{"formula": "LaPd2Sn2", "sg": "C2/m", "case": "(010) surface, 13.6 Å film", "xc": "r²SCAN", "density of states within about 0.2 eV of the Fermi level [states/eV per atom]": 0.530}
{"formula": "CaZr₄Zn₅", "sg": "P4/mmm", "case": "(101) surface plane, 9.9 Å film", "xc": "GGA-PBEsol", "density of states within about 0.2 eV of the Fermi level [states/eV per atom]": 0.968}
{"formula": "Rh₃Cu", "sg": "R3̄m", "case": "(112̄0) surface plane, 5.3 Å film", "xc": "LDA", "density of states within about 0.2 eV of the Fermi level [states/eV per atom]": 1.909}
{"formula": "Sc₂ZnAl₂", "sg": "P4/mbm", "case": "(100) surface plane, 6.5 Å film", "xc": "GGA-PBEsol", "density of states within about 0.2 eV of the Fermi level [states/eV per atom]": 0.963}
{"formula": "Nb₄VC₅", "sg": "C2/m", "case": "(110) surface plane, 11.8 Å film", "xc": "r²SCAN", "density of states within about 0.2 eV of the Fermi level [states/eV per atom]": 0.335}
{"formula": "TiAlNb₂C₄", "sg": "C2/m", "xc": "r²SCAN+SOC", "density of states within about 0.2 eV of the Fermi level [states/eV per atom]": 0.196}
{"formula": "FeRhSe₂", "sg": "P4̄m2", "case": "2D form, 1 layer", "xc": "LDA", "density of states within about 0.2 eV of the Fermi level [states/eV per atom]": 0.430}
{"formula": "Sc2Ag2Al", "sg": "Cmmm", "case": "(110) surface, 8.4 Å film", "xc": "OFR2", "density of states within about 0.2 eV of the Fermi level [states/eV per atom]": 0.913}
{"formula": "ZrCo₂Ni₄", "sg": "I4/mmm", "case": "(101) surface plane, 7.3 Å film", "xc": "r²SCAN", "density of states within about 0.2 eV of the Fermi level [states/eV per atom]": 0.988, "spin polarisation near the Fermi level [%]": -55.95, "largest spin moment on one atom [μB]": 1.954}
{"formula": "Fe₃Ni₄Ga", "sg": "I4/mmm", "case": "(100) surface plane, 3.5 Å film", "xc": "r²SCAN", "density of states within about 0.2 eV of the Fermi level [states/eV per atom]": 0.705, "spin polarisation near the Fermi level [%]": -45.99, "largest spin moment on one atom [μB]": 3.240}
{"formula": "Sc₂FeC₂", "sg": "C2/m", "case": "(010) surface plane, 9.2 Å film", "xc": "HSE06", "density of states within about 0.2 eV of the Fermi level [states/eV per atom]": 0.214, "spin polarisation near the Fermi level [%]": 17.54, "largest spin moment on one atom [μB]": 2.450}
{"formula": "HfAuIn", "sg": "P6̄m2", "xc": "r²SCAN", "density of states within about 0.2 eV of the Fermi level [states/eV per atom]": 0.495, "mean Fermi velocity [10⁵ m/s]": 5.274}
{"formula": "SrAg5Se4", "sg": "Immm", "case": "(100) surface, 4.2 Å film", "xc": "HSE06", "density of states within about 0.2 eV of the Fermi level [states/eV per atom]": 0.395}
{"formula": "niobium(III) oxide (Nb₂O₃)", "sg": "C2/c", "case": "(110) surface plane, 8.8 Å film", "xc": "HISS+SOC", "density of states within about 0.2 eV of the Fermi level [states/eV per atom]": 0.206}
{"formula": "Mg5Rh6Sn", "sg": "Cmmm", "case": "(010) surface, 13.1 Å film", "xc": "GGA-PBEsol", "remark": "doubtful", "density of states within about 0.2 eV of the Fermi level [states/eV per atom]": 0.542}
{"formula": "Ba2Sr6Ca", "sg": "C2/m", "case": "(100) surface, 18.7 Å film", "xc": "HSE06", "density of states within about 0.2 eV of the Fermi level [states/eV per atom]": 1.199}
{"formula": "NbNiB₂", "sg": "Pnma", "case": "(001) surface plane, 8.1 Å film", "xc": "r²SCAN+rVV10", "density of states within about 0.2 eV of the Fermi level [states/eV per atom]": 0.569}
{"formula": "TiAl2", "sg": "Pmmn", "case": "(100) surface, 6.2 Å film", "xc": "GGA-PBEsol", "density of states within about 0.2 eV of the Fermi level [states/eV per atom]": 0.819}
{"formula": "americium phosphide (AmP)", "sg": "Fm3̄m", "case": "(001) surface plane, 14.0 Å film", "xc": "PBEsol+SOC", "density of states within about 0.2 eV of the Fermi level [states/eV per atom]": 2.120, "largest spin moment on one atom [μB]": 5.753, "largest orbital moment on one atom, in size [μB]": 1.146}
{"formula": "TiZn₆", "sg": "R3̄m", "xc": "GGA-PBEsol", "density of states within about 0.2 eV of the Fermi level [states/eV per atom]": 0.464, "shear modulus (Hill average) [GPa]": 42.47, "Young's modulus (Hill average) [GPa]": 111.0, "elastic constant C11 [GPa]": 187.8, "elastic constant C12 [GPa]": 61.91, "elastic constant C13 [GPa]": 50.18}
{"formula": "Sr2PdCuAs4", "sg": "Amm2", "case": "(110) surface, 7.9 Å film", "xc": "vdW-DF-cx", "density of states within about 0.2 eV of the Fermi level [states/eV per atom]": 0.448}
{"formula": "Rh2Au3Zn4", "sg": "P-3m1", "case": "(10-10) surface, 7.4 Å film", "xc": "GGA-PBEsol", "remark": "doubtful", "density of states within about 0.2 eV of the Fermi level [states/eV per atom]": 0.453}
{"formula": "AuAg₄Sn", "case": "thin (010)-oriented layer, about 9 Å thick (on the ordered crystal's own axes)", "xc": "LDA", "density of states within about 0.2 eV of the Fermi level [states/eV per atom]": 0.358}
{"formula": "Y₅Ir₄In", "sg": "P4/mmm", "case": "(110) surface plane, 4.7 Å film", "xc": "r²SCAN+SOC", "remark": "doubtful", "density of states within about 0.2 eV of the Fermi level [states/eV per atom]": 0.519}